Compound  Case  Theory  Remark  q(EF = E_VBM), 4H-SiC [e]  Stable charge state for EF at the 4H-SiC conduction band minimum [e]
O on C's site near the interface of nitrided SiO2 on the polar faces of 4H-SiC  6.8 Å into the 4H-SiC from interface 1, the Si face, (0001), of 4H-SiC against nitrided SiO2  HSE06  one site in one model; shallow levels aren't counted  2  0.00